First-principles data

Task: estimate the r2SCAN result for NaIr2Si2 in No. 139.
Answer: ΔHf -0.67 eV atom⁻¹

Q: What does PBE0 give for Ba3La8BiF32 in No. 1?
A: The ΔHf is -4.12 eV atom⁻¹.

Q: What does r2SCAN give for ScRuP in No. 189?
A: The ΔHf is -1.29 eV atom⁻¹.

Task: estimate the r2SCAN result for Sr3Ta4O12F2 in No. 166.
Answer: ΔHf -3.41 eV atom⁻¹

Task: estimate the r2SCAN result for PZT 25/75 in No. 107.
Answer: ΔHf -2.58 eV atom⁻¹

Q: What does r2SCAN give for Hf5ZrOs4 in P4/mmm?
A: The ΔHf is -0.60 eV atom⁻¹.

Task: estimate the r2SCAN+rVV10 result for MgGa2Te4 in P-3m1.
Answer: ΔHf -0.55 eV atom⁻¹

Q: What does HSE06 give for Sr15Cu8PdO24 in No. 5?
A: The ΔHf is -1.99 eV atom⁻¹.

Task: estimate the r2SCAN result for Hf15Ti16FeAl16 in P-3m1.
Answer: ΔHf -0.33 eV atom⁻¹

Q: What does r2SCAN+rVV10 give for C3O2S2F4 in No. 14?
A: The ΔHf is -1.12 eV atom⁻¹.

Q: What does r2SCAN give for NiZnBi in No. 216?
A: The ΔHf is -0.02 eV atom⁻¹.

Q: What does r2SCAN give for BaAu3Ge in No. 107?
A: The ΔHf is -0.56 eV atom⁻¹.

Q: What does r2SCAN+U give for MgNiGa2Cr2O8 in No. 5?
A: The ΔHf is -2.29 eV atom⁻¹.

Task: estimate the r2SCAN+rVV10 result for pyrite-type GeN2.
Answer: ΔHf 0.09 eV atom⁻¹

Measurements on MgGeO3 (phase not stated) find a formation enthalpy of -1208.3 kJ/mol (298 K).
Task: estimate the HSE06 result for orthoenstatite-type magnesium metagermanate.
Answer: ΔHf -2.21 eV atom⁻¹

Task: estimate the r2SCANh result for La24In7O45(BO3) in No. 8 (ISPIN = 1).
Answer: ΔHf -3.26 eV atom⁻¹

Q: What does r2SCAN give for Ba3SrSn4O12 in No. 47?
A: The ΔHf is -2.46 eV atom⁻¹.

Q: What does HSEsol give for Mg16Sn16BiAs16P15 in No. 5?
A: The ΔHf is -0.35 eV atom⁻¹.

Q: What does r2SCAN give for La4Ag3Ga in No. 12 (ISPIN = 1)?
A: The ΔHf is -0.34 eV atom⁻¹.

Task: estimate the revTPSS result for Ni9GaB8 in Cmcm.
Answer: ΔHf -0.30 eV atom⁻¹

Task: estimate the r2SCAN+rVV10 result for Tl5I2Cl3 in No. 12.
Answer: ΔHf -0.98 eV atom⁻¹

Q: What does r2SCAN give for Ca2Zn2As3 in No. 12?
A: The ΔHf is -0.94 eV atom⁻¹.

Q: What does r2SCAN+U+rVV10 give for MnGeO3 in C2/c?
A: The ΔHf is -1.99 eV atom⁻¹.

Task: estimate the HSE06 result for HgCdO2 in No. 166.
Answer: ΔHf -0.69 eV atom⁻¹